Computed values

With r2SCAN+D3(BJ), we obtain for an As$_\text{S}$ center (next to 1 Hf and 2 Ta) in Pt$_{2}$Ta$_{2}$HfS$_{10}$ (No. 2) (substitution level 1/20) a density of electronic states g(E) within roughly 0.4 eV on either side of the Fermi level of 0.280 states/eV per atom.
With HSE06, we obtain for CuLuAs$_{2}$ (No. 129) a density of electronic states g(E) within roughly 0.4 eV on either side of the Fermi level of 0.156 states/eV per atom.
Calculations on a neutral v$_\text{Cu}$ center in Cu$_{3}$Pt$_{9}$B$_{5}$ (No. 189) (34-site supercell) with r²SCAN yield a density of electronic states g(E) within roughly 0.4 eV on either side of the Fermi level of 0.243 states/eV per atom.
With HISS, we obtain for a Hg$_\text{Zn}$ center (next to 1 Pd and 9 Zn) in Zn$_{11}$PdLa (No. 2) (substitution level 1/22) a density of electronic states g(E) within roughly 0.4 eV on either side of the Fermi level of 0.271 states/eV per atom.
With HSE06, we obtain for a W$_\text{Ti}$ center (site 3 of 3) in PdTi$_{5}$ (No. 65) (dopant: W, 2.22%) a density of electronic states g(E) within roughly 0.4 eV on either side of the Fermi level of 0.783 states/eV per atom.
With SG4, we obtain for Al$_{3}$CoPt (No. 11) a density of electronic states g(E) within roughly 0.4 eV on either side of the Fermi level of 0.521 states/eV per atom.
Calculations on Pt substituting for Au in Nb2Ru2Au (P4/mbm) (1 in 6) with HSE06 yield a density of electronic states g(E) within roughly 0.4 eV on either side of the Fermi level of 0.426 states/eV per atom.
Calculations on a neutral v$_\text{Mg}$ center (site 2 of 3) in In$_{6}$Mg$_{6}$Sr (No. 12) (26-site supercell) with r2SCAN+rVV10 yield a density of electronic states g(E) within roughly 0.4 eV on either side of the Fermi level of 0.396 states/eV per atom.
With r2SCAN+D3(BJ)-ATM, we obtain for a neutral v$_\text{Ge}$ center (5-fold site) in ZnAu$_{4}$Sr$_{2}$Ge$_{3}$ (No. 115) (30-site supercell) a density of electronic states g(E) within roughly 0.4 eV on either side of the Fermi level of 0.384 states/eV per atom.
With r2SCAN+D3(BJ)-ATM, we obtain for Zn$_{6}$Ag$_{5}$La$_{3}$ (No. 12) a density of electronic states g(E) within roughly 0.4 eV on either side of the Fermi level of 0.551 states/eV per atom.
Calculations on an Ag$_\text{V}$ center in A15 AuV$_{3}$ (substitution level 1/24) with HSE06 yield a density of electronic states g(E) within roughly 0.4 eV on either side of the Fermi level of 0.784 states/eV per atom.
Calculations on a neutral Ni$_\text{Pt}$ center in Al$_{4}$NiPtRh$_{2}$ (No. 166) (32-site supercell) with r²SCAN yield a density of electronic states g(E) within roughly 0.4 eV on either side of the Fermi level of 0.495 states/eV per atom.
With HSE12s, we obtain for a neutral v$_\text{In}$ center (site 2 of 3) in Ga$_{3}$In$_{3}$N$_{4}$As$_{2}$ (No. 156) (36-site supercell) a density of electronic states g(E) within roughly 0.4 eV on either side of the Fermi level of 0.088 states/eV per atom.
With LDA, we obtain for FeMn$_{5}$Ge$_{3}$ (No. 193) a density of electronic states g(E) within roughly 0.4 eV on either side of the Fermi level of 0.827 states/eV per atom, a spin polarization near the Fermi level of -26.97 % and a maximum spin magnetic moment on a single atom of 3.024 Bohr magnetons.
With LDA, we obtain for Au$_{3}$Ag$_{5}$Hf$_{2}$ (No. 38) a density of electronic states g(E) within roughly 0.4 eV on either side of the Fermi level of 0.472 states/eV per atom and a mixing energy relative to HfAu$_{4}$ and HfAg$_{4}$ in the I4/mmm structure of -1.890 meV/atom.
With r²SCAN, we obtain for a neutral Mg vacancy (next to 7 Cu, 1 Ir and 6 Mg) in Mg3IrCu2 (P-3m1) (48-atom cell) a density of electronic states g(E) within roughly 0.4 eV on either side of the Fermi level of 0.305 states/eV per atom.
Calculations on a neutral In$_\text{Zr}$ center in In$_{6}$Zr (No. 225) (28-site supercell) with r2SCAN+SOC yield a density of electronic states g(E) within roughly 0.4 eV on either side of the Fermi level of 0.481 states/eV per atom.
Calculations on a Sc$_\text{Mo}$ center in MoWS$_{2}$Te$_{2}$ (No. 11) (substitution level 1/4) with rVV10 yield a density of electronic states g(E) within roughly 0.4 eV on either side of the Fermi level of 0.417 states/eV per atom.
Calculations on NiCuTi$_{4}$ (No. 123) with LDA yield a density of electronic states g(E) within roughly 0.4 eV on either side of the Fermi level of 0.815 states/eV per atom.
With BEEF-vdW, we obtain for a neutral v$_\text{Hf}$ center in Mn$_{2}$NbHf (No. 225) (32-site supercell) a density of electronic states g(E) within roughly 0.4 eV on either side of the Fermi level of 0.915 states/eV per atom, a spin polarization near the Fermi level of -40.05 %, a total spin magnetic moment of the cell of 8.578 Bohr magnetons and a maximum spin magnetic moment on a single atom of 0.937 Bohr magnetons.
With r2SCAN+SOC, we obtain for a neutral v$_\text{Pd}$ center (site 2 of 5) in BiZn$_{3}$Pd$_{12}$ (No. 123) (32-site supercell) a density of electronic states g(E) within roughly 0.4 eV on either side of the Fermi level of 0.741 states/eV per atom.
With r2SCAN+D3(BJ), we obtain for a neutral v$_\text{S}$ center (site 5 of 6) in Mo$_{3}$TiS$_{6}$Te$_{2}$ (No. 1) (24-site supercell) a density of electronic states g(E) within roughly 0.4 eV on either side of the Fermi level of 0.487 states/eV per atom.
With r²SCAN, we obtain for an Al$_\text{Mg}$ center (12-fold site) in Zn$_{4}$Mg$_{6}$Sr (No. 187) (substitution level 1/18) a density of electronic states g(E) within roughly 0.4 eV on either side of the Fermi level of 0.339 states/eV per atom.
With PBEsol, we obtain for Pb substituting for Al (site 1 of 3) in AgAl5 (P-3m1) (1 in 20) a density of electronic states g(E) within roughly 0.4 eV on either side of the Fermi level of 0.389 states/eV per atom.